Calculations on VCrAl3SiO12 in P-1, No. 2 with r2SCAN yield a modulus of elasticity in shear of 61 GPa and an elastic modulus of 155 GPa.